Relaxed structures from a DFT study of Cu on In's site at the In core of the 90° Shockley partial in InP (F-43m)

They can include metastable forms and reference structures, such as a clean host or a free molecule. Learned potentials proposed many of the starting structures, and made any amorphous part.

The defect in the dipole's cell (CuIn287P288, charge +1, net moment 1 μB), relaxed in r2SCAN:
576
Lattice="20.4103 -20.5032 0.021 22.9027 20.5032 -0.0398 0 0 16.707" pbc="T T T"
P 11.418 -10.678 0.016
P 21.135 -7.265 0.007
P 28.302 -7.261 0.005
In 23.544 -6.399 0.005
In 30.702 -6.427 0.025
P 30.782 -3.861 0.01
P 37.699 -3.925 -0.004
P 16.47 -3.84 -0.003
P 23.688 -3.837 0.002
In 18.919 -2.988 0.005
In 26.095 -2.959 -0.006
P 19.309 -0.447 0.005
P 36.886 2.934 -0.014
P 22.056 2.986 -0.004
P 15.002 3.11 0
In 17.381 3.91 0.007
In 24.477 3.863 -0.011
P 24.593 6.418 -0.006
P 31.883 6.354 0.034
P 17.44 6.45 0.011
In 34.308 7.242 -0.013
In 12.656 7.273 -0.014
In 19.834 7.288 -0.001
In 27.015 7.262 -0.003
P 12.65 9.809 -0.009
P 19.844 9.838 0.004
P 27.051 9.823 -0.011
In 15.046 10.638 0.036
In 22.241 10.698 -0.012
In 29.471 10.676 0
P 29.44 13.24 -0.026
P 22.191 13.256 -0.02
In 17.397 14.031 -0.005
In 24.597 14.11 -0.031
In 31.866 3.775 0.109
P 15.009 13.185 0.09
In 14.542 0.603 0.227
In 33.187 -3.084 0.287
P 33.937 -0.613 0.897
In 12.04 0.638 1.477
P 36.012 -0.627 1.736
In 12.669 -6.313 2.039
P 12.749 -3.724 1.953
P 30.044 -0.497 2.007
In 25.368 0.446 1.995
In 40.884 0.448 2.014
P 11.436 3.073 2.019
In 6.75 3.904 2.019
In 9.057 7.305 2.04
P 20.852 16.649 2.05
In 23.241 17.516 2.035
P 22.893 20.066 1.999
P 17.642 -17.508 2.076
In 20.055 -16.653 2.074
P 19.92 -14.098 2.083
P 27.084 -14.056 2.073
In 15.033 -13.27 2.091
In 22.325 -13.245 2.078
P 15.036 -10.689 2.089
P 22.287 -10.687 2.086
P 29.447 -10.663 2.085
In 31.859 -9.887 2.094
In 10.215 -9.779 2.108
In 17.464 -9.828 2.093
In 24.685 -9.821 2.087
P 31.846 -7.352 2.096
P 17.513 -7.258 2.101
P 24.719 -7.265 2.09
P 10.231 -7.191 2.091
In 19.941 -6.408 2.096
In 27.117 -6.418 2.088
P 27.223 -3.86 2.08
P 5.226 -3.826 2.087
P 20.089 -3.845 2.104
In 36.518 -3.139 2.099
In 7.65 -2.951 2.111
In 22.516 -2.969 2.087
In 29.62 -3.038 2.094
In 15.276 -2.946 2.073
P 22.92 -0.426 2.063
In 4.771 0.427 2.086
In 18.239 0.429 2.134
P 4.398 2.973 2.061
P 18.494 2.982 2.096
P 25.699 2.991 2.065
In 35.55 3.715 2.074
In 28.157 3.821 2.072
In 20.892 3.855 2.091
In 13.798 3.974 2.056
P 35.51 6.312 2.063
P 20.999 6.411 2.09
P 28.239 6.388 2.079
P 13.845 6.499 2.091
In 30.674 7.232 2.127
In 16.254 7.279 2.101
In 23.402 7.28 2.085
P 16.25 9.821 2.119
P 23.435 9.839 2.08
P 30.704 9.814 2.089
In 18.642 10.671 2.094
In 25.847 10.694 2.076
P 18.593 13.223 2.092
P 25.813 13.256 2.063
In 20.98 14.092 2.071
In 28.229 14.116 2.064
In 34.227 -6.532 2.224
P 7.238 -0.402 2.185
P 15.851 -0.445 2.163
P 33.035 2.881 2.247
P 34.168 -3.995 2.41
In 32.35 0.415 2.646
P 12.187 -0.403 3.877
P 39.589 -0.433 4.034
In 28.819 0.426 4.04
In 37.104 0.427 3.982
In 11.598 -2.912 4.098
P 3.557 -0.457 4.139
P 26.429 -0.438 4.135
In 1.147 0.433 4.131
P 14.907 2.983 4.133
P 36.861 2.969 4.141
P 7.908 3.133 4.142
In 39.303 3.837 4.119
In 10.294 3.976 4.108
P 10.258 6.506 4.129
P 29.503 13.301 4.149
P 24.446 16.647 4.13
In 19.648 17.529 4.125
P 21.236 -17.521 4.169
In 23.63 -16.655 4.169
P 16.281 -14.105 4.173
P 23.507 -14.104 4.173
In 18.703 -13.25 4.171
In 25.895 -13.24 4.173
P 11.421 -10.689 4.189
P 18.678 -10.689 4.175
P 25.852 -10.692 4.177
In 28.245 -9.858 4.175
In 13.833 -9.779 4.171
In 21.092 -9.834 4.176
P 21.137 -7.274 4.179
P 28.246 -7.32 4.179
P 13.86 -7.191 4.156
In 30.66 -6.587 4.19
In 16.31 -6.375 4.188
In 23.542 -6.405 4.177
In 9.025 -6.274 4.183
P 30.64 -4.065 4.168
P 37.711 -3.898 4.2
P 16.426 -3.808 4.203
P 23.679 -3.847 4.174
P 9.05 -3.663 4.178
In 3.949 -3.003 4.168
In 18.895 -2.971 4.189
In 26.085 -2.985 4.166
In 14.64 0.423 4.225
In 21.77 0.437 4.186
P 29.351 2.945 4.183
P 22.077 2.986 4.172
In 17.308 3.837 4.176
In 24.497 3.856 4.158
P 31.878 6.346 4.239
P 17.403 6.394 4.188
P 24.61 6.417 4.165
In 34.31 7.227 4.158
In 12.658 7.308 4.179
In 19.802 7.253 4.177
In 27.031 7.275 4.164
P 12.643 9.842 4.181
P 19.828 9.808 4.178
P 27.076 9.844 4.16
In 15.054 10.626 4.215
In 22.225 10.678 4.169
In 29.499 10.719 4.169
P 22.178 13.235 4.159
In 17.4 14.05 4.186
In 24.58 14.091 4.15
P 19.333 -0.436 4.252
In 8.254 0.626 4.296
In 31.849 3.767 4.33
P 15.03 13.163 4.266
In 32.926 -3.121 4.489
P 32.249 -0.632 5.126
In 10.939 0.634 5.81
P 30.169 -0.63 5.95
P 36.133 -0.499 6.127
In 40.83 0.434 6.133
In 29.581 -3.124 6.242
In 4.665 0.432 6.24
P 4.394 2.983 6.237
P 11.421 3.091 6.198
In 13.838 3.879 6.244
In 28.122 3.851 6.245
P 35.561 6.399 6.248
In 9.06 7.299 6.229
In 25.845 10.68 6.249
P 25.806 13.241 6.237
In 20.976 14.095 6.244
In 28.221 14.098 6.234
P 20.84 16.653 6.218
In 23.229 17.52 6.216
P 22.861 20.07 6.171
P 17.611 -17.517 6.253
In 20.031 -16.662 6.259
P 19.906 -14.105 6.264
P 27.085 -14.058 6.27
In 22.314 -13.252 6.267
In 15.076 -13.226 6.264
P 15.052 -10.657 6.257
P 22.278 -10.693 6.268
P 29.449 -10.664 6.265
In 31.854 -9.864 6.294
In 10.216 -9.782 6.276
In 17.48 -9.819 6.264
In 24.676 -9.83 6.267
P 17.527 -7.257 6.263
P 24.705 -7.276 6.269
P 31.846 -7.327 6.302
P 10.228 -7.194 6.272
In 19.952 -6.407 6.268
In 27.106 -6.447 6.272
In 12.663 -6.313 6.263
P 27.187 -3.893 6.267
P 5.211 -3.847 6.251
P 20.097 -3.85 6.268
P 12.73 -3.721 6.267
In 7.631 -2.964 6.253
In 22.521 -2.977 6.265
In 36.512 -3.046 6.272
In 15.236 -2.922 6.308
P 7.07 -0.445 6.28
P 22.923 -0.436 6.277
In 18.083 0.434 6.32
In 25.337 0.459 6.253
P 18.473 2.975 6.266
P 25.679 3.001 6.258
In 20.883 3.841 6.256
In 35.645 3.839 6.272
In 6.756 3.9 6.273
P 13.832 6.428 6.251
P 20.995 6.401 6.263
P 28.228 6.41 6.261
In 16.232 7.256 6.279
In 23.4 7.267 6.253
In 30.661 7.257 6.303
P 16.242 9.802 6.302
P 23.433 9.827 6.254
P 30.699 9.83 6.265
In 18.637 10.652 6.267
P 18.596 13.203 6.265
In 34.239 -6.522 6.369
P 15.606 -0.376 6.433
P 33.223 2.939 6.427
P 34.194 -3.979 6.484
In 33.851 0.463 6.815
P 10.5 -0.472 8.067
In 29.118 0.435 8.193
In 37.371 0.402 8.164
P 21.239 -17.524 8.343
P 13.885 -7.223 8.335
P 37.699 -3.926 8.349
In 3.968 -2.986 8.349
In 26.096 -2.959 8.348
In 11.265 -2.942 8.264
P 39.761 -0.452 8.27
P 26.627 -0.43 8.266
In 1.138 0.426 8.322
In 21.725 0.439 8.345
P 36.885 2.933 8.34
P 7.923 2.999 8.334
P 29.387 2.975 8.311
In 39.301 3.85 8.318
In 10.258 3.942 8.293
In 24.476 3.861 8.344
P 24.592 6.416 8.349
P 10.248 6.476 8.312
In 34.309 7.241 8.34
In 12.653 7.269 8.336
P 12.649 9.806 8.345
P 27.05 9.821 8.344
In 22.237 10.693 8.343
P 29.439 13.237 8.331
P 22.185 13.251 8.334
In 17.396 14.03 8.349
In 24.59 14.102 8.327
P 24.46 16.659 8.303
In 19.646 17.495 8.315
In 23.64 -16.665 8.364
P 16.284 -14.094 8.356
P 23.517 -14.106 8.351
In 18.705 -13.242 8.357
In 25.899 -13.211 8.358
P 11.418 -10.678 8.369
P 18.676 -10.68 8.357
P 25.875 -10.66 8.354
In 13.84 -9.8 8.352
In 21.09 -9.827 8.358
In 28.275 -9.817 8.356
P 21.135 -7.265 8.361
P 28.302 -7.263 8.361
In 8.948 -6.383 8.364
In 16.328 -6.399 8.355
In 23.543 -6.398 8.358
In 30.702 -6.427 8.381
P 30.783 -3.862 8.364
P 8.848 -3.827 8.368
P 16.468 -3.841 8.358
P 23.688 -3.837 8.356
In 18.917 -2.988 8.362
P 3.572 -0.442 8.361
P 19.305 -0.447 8.373
In 8.121 0.431 8.43
P 22.054 2.985 8.352
P 14.998 3.098 8.353
In 17.375 3.903 8.359
P 17.436 6.444 8.365
P 31.883 6.354 8.388
In 19.83 7.284 8.353
In 27.014 7.26 8.351
P 19.84 9.834 8.358
In 15.044 10.637 8.389
In 29.47 10.674 8.355
P 15.009 13.183 8.443
In 31.867 3.775 8.462
In 33.187 -3.084 8.641
In 14.517 0.591 8.58
P 33.938 -0.614 9.25
In 11.992 0.657 9.786
P 36.013 -0.628 10.091
P 12.73 -3.7 10.311
In 25.368 0.445 10.349
P 17.639 -17.509 10.433
In 20.053 -16.654 10.437
P 19.92 -14.099 10.439
P 27.085 -14.075 10.431
In 15.032 -13.27 10.446
In 22.327 -13.248 10.442
P 15.036 -10.689 10.443
P 22.287 -10.689 10.441
P 29.449 -10.676 10.441
In 31.857 -9.892 10.449
In 17.464 -9.828 10.447
In 24.684 -9.82 10.442
P 24.719 -7.265 10.443
P 10.231 -7.193 10.446
In 27.117 -6.419 10.443
In 12.661 -6.294 10.393
P 27.223 -3.861 10.433
P 5.22 -3.83 10.444
In 22.516 -2.97 10.441
In 29.62 -3.038 10.448
In 15.261 -2.947 10.429
P 30.044 -0.497 10.36
P 22.921 -0.428 10.42
In 4.822 0.401 10.443
In 40.877 0.446 10.379
P 4.418 2.957 10.412
P 25.698 2.991 10.419
P 11.436 3.086 10.352
In 35.55 3.715 10.428
In 28.157 3.821 10.426
In 20.885 3.851 10.446
In 13.795 3.977 10.404
P 35.51 6.312 10.417
P 20.995 6.407 10.444
P 28.238 6.387 10.433
P 13.843 6.5 10.442
In 9.055 7.288 10.406
In 23.398 7.276 10.439
P 23.432 9.834 10.434
P 30.704 9.812 10.443
In 18.64 10.67 10.449
In 25.843 10.691 10.431
P 18.59 13.22 10.447
P 25.81 13.251 10.418
In 20.978 14.09 10.426
In 28.225 14.118 10.421
P 20.847 16.646 10.404
In 23.236 17.513 10.393
P 22.881 20.063 10.379
In 10.215 -9.779 10.461
P 31.845 -7.356 10.45
P 17.514 -7.259 10.456
In 19.941 -6.408 10.451
P 20.09 -3.846 10.459
In 36.518 -3.14 10.453
In 7.621 -2.874 10.474
P 15.819 -0.445 10.53
In 18.213 0.425 10.495
P 18.485 2.978 10.451
In 6.79 3.876 10.453
In 30.674 7.231 10.48
In 16.251 7.278 10.454
P 16.248 9.819 10.473
In 34.226 -6.535 10.578
P 7.268 -0.353 10.645
P 33.035 2.881 10.601
P 34.168 -3.997 10.763
In 32.351 0.414 10.999
P 12.066 -0.367 12.243
In 37.101 0.427 12.338
P 39.585 -0.436 12.396
In 28.821 0.426 12.393
In 10.22 3.897 12.435
P 21.248 -17.522 12.523
In 23.654 -16.677 12.521
P 16.281 -14.106 12.527
P 23.515 -14.118 12.527
In 18.704 -13.251 12.526
In 25.9 -13.241 12.523
P 11.42 -10.689 12.542
P 18.678 -10.69 12.529
P 25.852 -10.691 12.53
In 28.247 -9.862 12.528
In 13.831 -9.775 12.522
In 21.092 -9.835 12.53
P 21.138 -7.275 12.533
P 28.247 -7.323 12.533
P 13.858 -7.187 12.504
In 30.66 -6.588 12.544
In 16.309 -6.374 12.542
In 23.542 -6.405 12.53
In 9.019 -6.268 12.532
P 30.64 -4.066 12.521
P 23.68 -3.847 12.527
P 9.031 -3.677 12.519
In 3.947 -2.991 12.521
In 18.891 -2.973 12.542
In 26.086 -2.985 12.519
In 11.551 -2.898 12.454
P 3.58 -0.449 12.504
P 26.431 -0.438 12.488
In 1.176 0.432 12.495
In 21.764 0.435 12.539
P 7.919 2.926 12.493
P 29.352 2.945 12.536
P 14.89 2.98 12.486
P 22.073 2.984 12.526
P 36.86 2.969 12.496
In 17.296 3.831 12.53
In 39.302 3.837 12.475
In 24.494 3.854 12.511
P 10.251 6.447 12.484
P 17.399 6.389 12.541
P 24.608 6.416 12.519
In 19.798 7.25 12.531
In 34.31 7.227 12.511
In 12.638 7.287 12.528
In 27.029 7.274 12.518
P 12.637 9.826 12.534
P 19.826 9.805 12.532
P 27.075 9.842 12.514
In 22.223 10.677 12.523
In 29.496 10.719 12.522
P 22.178 13.234 12.513
P 29.502 13.297 12.501
In 17.397 14.046 12.541
In 24.581 14.092 12.504
P 24.447 16.646 12.485
In 19.646 17.527 12.481
P 37.71 -3.901 12.554
P 16.423 -3.808 12.555
P 19.326 -0.437 12.605
In 14.569 0.421 12.569
Cu 7.769 0.708 12.557
P 31.878 6.346 12.592
In 15.047 10.617 12.568
P 15.027 13.156 12.619
In 31.849 3.767 12.683
In 32.926 -3.121 12.842
P 32.249 -0.633 13.479
P 30.169 -0.631 14.303
In 11.139 0.646 14.336
P 36.13 -0.5 14.482
P 7.282 -0.355 14.451
In 40.839 0.434 14.489
In 6.8 3.888 14.53
P 22.871 20.071 14.525
P 17.616 -17.517 14.606
In 20.038 -16.665 14.607
P 19.909 -14.107 14.617
P 27.088 -14.065 14.616
In 22.319 -13.257 14.613
In 15.075 -13.226 14.616
P 15.052 -10.657 14.607
P 22.279 -10.696 14.621
P 29.452 -10.671 14.616
In 31.854 -9.867 14.645
In 10.216 -9.783 14.629
In 17.48 -9.819 14.616
In 24.675 -9.829 14.617
P 17.527 -7.258 14.615
P 24.705 -7.275 14.622
P 10.227 -7.196 14.62
In 19.952 -6.408 14.62
In 27.106 -6.446 14.623
In 12.661 -6.313 14.612
P 20.098 -3.851 14.619
P 27.187 -3.893 14.62
P 5.231 -3.829 14.597
P 12.725 -3.719 14.606
In 29.581 -3.125 14.595
In 22.522 -2.978 14.618
In 36.512 -3.047 14.626
In 7.639 -2.88 14.582
P 22.925 -0.437 14.626
In 4.833 0.413 14.551
In 25.339 0.459 14.605
P 4.43 2.966 14.584
P 18.468 2.975 14.618
P 25.679 3.001 14.611
P 11.412 3.125 14.561
In 20.88 3.841 14.608
In 35.644 3.84 14.626
In 13.842 3.892 14.598
In 28.122 3.851 14.598
P 13.83 6.435 14.605
P 20.995 6.401 14.616
P 28.228 6.41 14.614
P 35.56 6.399 14.601
In 9.06 7.288 14.569
In 16.232 7.258 14.631
In 23.4 7.269 14.606
P 23.435 9.829 14.608
P 30.699 9.83 14.617
In 18.637 10.653 14.62
In 25.848 10.686 14.601
P 18.597 13.203 14.618
P 25.814 13.248 14.589
In 20.977 14.096 14.597
In 28.23 14.117 14.582
P 20.843 16.654 14.572
In 23.233 17.522 14.568
P 31.846 -7.329 14.655
In 34.239 -6.524 14.722
In 15.23 -2.921 14.659
In 18.069 0.434 14.666
In 30.661 7.257 14.656
P 16.242 9.803 14.655
P 34.193 -3.981 14.838
P 15.585 -0.371 14.768
P 33.222 2.939 14.781
In 33.849 0.464 15.169
P 10.516 -0.493 16.494
In 29.118 0.435 16.546
In 37.37 0.403 16.516
In 11.281 -2.974 16.622
P 39.759 -0.453 16.62
P 26.627 -0.43 16.618
P 21.249 -17.525 16.692
In 23.65 -16.669 16.678
P 16.284 -14.094 16.708
P 23.521 -14.108 16.7
In 18.706 -13.242 16.707
In 25.9 -13.209 16.692
P 18.676 -10.679 16.71
P 25.876 -10.657 16.705
In 13.84 -9.803 16.703
In 21.091 -9.827 16.708
In 28.275 -9.815 16.701
P 13.887 -7.227 16.681
In 8.95 -6.385 16.709
In 16.329 -6.4 16.706
P 8.853 -3.828 16.693
In 3.983 -2.976 16.685
P 3.636 -0.426 16.666
In 1.183 0.427 16.656
In 21.728 0.44 16.692
In 8.125 0.458 16.674
P 7.922 3.018 16.66
P 29.387 2.975 16.664
In 39.303 3.85 16.668
In 10.261 3.95 16.675
P 10.251 6.482 16.664
P 24.473 16.668 16.655
In 19.647 17.495 16.668
